Calculated properties

1. gaseous OsF2, name: osmium difluoride: ωB97M-V//ωB97X-D3(BJ) (remark: the triplet is spin-contaminated, so the true gap may differ much) ΔE_elec(triplet − quintet) 0.44 eV
2. gaseous WCl3⁻, quintet, anion of: tungsten trichloride: PBE0-D3(BJ)//ωB97X-D3(BJ) (remark: the triplet is spin-contaminated, so the true gap may differ much) ΔE_elec(triplet − quintet) 0.57 eV
3. gaseous FeBr2(CO)2, name: dibromodicarbonyliron: PBE0-D3(BJ)//ωB97X-D3(BJ) ΔE_elec(triplet − quintet) 0.37 eV
4. gaseous V(NH2)2⁻, quintet, anion of: diamidovanadium: B2GP-PLYP-D3(BJ)//ωB97X-D3(BJ) (remark: the triplet is spin-contaminated, so the true gap may differ much; a ground state's spin is unsure; the ion may have a lower form) ΔE_elec(triplet − quintet) 0.08 eV
5. gaseous OsF5⁻, quintet, anion of: osmium pentafluoride: ωB97M-V//ωB97X-D3(BJ) ΔE_elec(triplet − quintet) 0.36 eV
6. gaseous Mo(OAc)3⁻, quintet, anion of: tris(acetato)molybdenum: B2GP-PLYP-D3(BJ)//ωB97X-D3(BJ) ΔE_elec(triplet − quintet) 0.59 eV
7. gaseous RuH⁺, quintet, cation of: ruthenium monohydride: ωB97M-V//ωB97X-D3(BJ) (remark: a ground state's spin is unsure) ΔE_elec(triplet − quintet) -0.20 eV
8. gaseous NiO(OH)⁺, quintet, cation of: hydroxooxonickel: PBE0-D3(BJ)//ωB97X-D3(BJ) (remark: the triplet is spin-contaminated, so the true gap may differ much; a ground state's spin is unsure) ΔE_elec(triplet − quintet) 0.04 eV
9. gaseous MoCl2(PMe3)2, name: dichlorobis(trimethylphosphine)molybdenum: ωB97M-V//ωB97X-D3(BJ) (remark: a ground state's spin is unsure) ΔE_elec(triplet − quintet) 0.08 eV
10. gaseous W(CO)(NH3), name: ammine(carbonyl)tungsten: r2SCAN-D4//ωB97X-D3(BJ) (remark: the triplet is spin-contaminated, so the true gap may differ much) ΔE_elec(triplet − quintet) 0.17 eV
11. gaseous ReH4⁻, quintet, anion of: rhenium tetrahydride: B2GP-PLYP-D3(BJ)//ωB97X-D3(BJ) ΔE_elec(triplet − quintet) 0.06 eV, ΔE_elec(singlet − quintet) 0.08 eV
12. gaseous CoI2⁺, quintet, cation of: cobalt diiodide: ωB97M-V//ωB97X-D3(BJ) (remark: the triplet is spin-contaminated, so the true gap may differ much; a ground state's spin is unsure) ΔE_elec(triplet − quintet) -0.15 eV
13. gaseous Ru(OMe)⁺, quintet, cation of: methoxoruthenium: PBE0-D3(BJ)//ωB97X-D3(BJ) ΔE_elec(triplet − quintet) 0.31 eV
14. gaseous CoO2⁻, quintet, anion of: cobalt dioxide: B2GP-PLYP-D3(BJ)//ωB97X-D3(BJ) (remark: the triplet is spin-contaminated, so the true gap may differ much) ΔE_elec(triplet − quintet) 0.76 eV
15. gaseous Ru(NH2)⁺, quintet, cation of: amidoruthenium: PBE0-D3(BJ)//ωB97X-D3(BJ) ΔE_elec(triplet − quintet) 0.39 eV
16. gaseous MnO2⁻, quintet, anion of: manganese dioxide: r2SCAN-D4//ωB97X-D3(BJ) ΔE_elec(triplet − quintet) 0.45 eV
17. gaseous RuOF⁻, quintet, anion of: fluorooxoruthenium: ωB97M-V//ωB97X-D3(BJ) (remark: a ground state's spin is unsure) ΔE_elec(triplet − quintet) 0.06 eV
18. gaseous MoF3⁻, quintet, anion of: molybdenum trifluoride: r2SCAN-D4//ωB97X-D3(BJ) (remark: a ground state's spin is unsure) ΔE_elec(triplet − quintet) 0.18 eV
19. gaseous ReO⁻, quintet, anion of: rhenium monoxide: PBE0-D3(BJ)//ωB97X-D3(BJ) (remark: the triplet is spin-contaminated, so the true gap may differ much) ΔE_elec(triplet − quintet) 0.45 eV
20. gaseous NbI2⁻, quintet, anion of: niobium diiodide: B2GP-PLYP-D3(BJ)//ωB97X-D3(BJ) ΔE_elec(triplet − quintet) 0.38 eV
21. gaseous OsF4, name: osmium tetrafluoride: ωB97M-V//ωB97X-D3(BJ) (remark: a ground state's spin is unsure) ΔE_elec(triplet − quintet) 0.05 eV
22. gaseous MnCp(OH)⁺, quintet, cation of: (cyclopentadienyl)(hydroxo)manganese: ωB97M-V//ωB97X-D3(BJ) ΔE_elec(triplet − quintet) 0.50 eV
23. gaseous RuF3⁻, quintet, anion of: ruthenium trifluoride: B2GP-PLYP-D3(BJ)//ωB97X-D3(BJ) ΔE_elec(triplet − quintet) 0.38 eV
24. gaseous MoCl(OEt), name: chloro(ethoxo)molybdenum: r2SCAN-D4//ωB97X-D3(BJ) ΔE_elec(triplet − quintet) 0.72 eV
25. gaseous NbMe, name: methylniobium: PBE0-D3(BJ)//ωB97X-D3(BJ) (remark: the triplet is spin-contaminated, so the true gap may differ much) ΔE_elec(triplet − quintet) 0.60 eV
26. gaseous Ru(OMe)⁻, quintet, anion of: methoxoruthenium: ωB97M-V//ωB97X-D3(BJ) (remark: the triplet is spin-contaminated, so the true gap may differ much; a ground state's spin is unsure) ΔE_elec(triplet − quintet) 0.10 eV
27. gaseous RuMeF2⁺, quintet, cation of: difluoro(methyl)ruthenium: B2GP-PLYP-D3(BJ)//ωB97X-D3(BJ) (remark: a ground state's spin is unsure) ΔE_elec(triplet − quintet) 0.22 eV
28. gaseous Ru(NH3), name: ammineruthenium: ωB97M-V//ωB97X-D3(BJ) (remark: the triplet is spin-contaminated, so the true gap may differ much; a ground state's spin is unsure) ΔE_elec(triplet − quintet) -0.22 eV
29. gaseous FeOF2, name: difluorooxoiron: r2SCAN-D4//ωB97X-D3(BJ) (remark: the triplet is spin-contaminated, so the true gap may differ much) ΔE_elec(triplet − quintet) 0.19 eV
30. gaseous Mo(allyl)⁻, quintet, anion of: (allyl)molybdenum: r2SCAN-D4//ωB97X-D3(BJ) (remark: the triplet is spin-contaminated, so the true gap may differ much; a ground state's spin is unsure) ΔE_elec(triplet − quintet) 0.15 eV
31. gaseous FeCl2(CO)2, name: dicarbonyldichloroiron: PBE0-D3(BJ)//ωB97X-D3(BJ) ΔE_elec(triplet − quintet) 0.48 eV
32. gaseous FeOBr⁺, quintet, cation of: bromooxoiron: ωB97M-V//ωB97X-D3(BJ) (remark: the triplet is spin-contaminated, so the true gap may differ much) ΔE_elec(triplet − quintet) 0.45 eV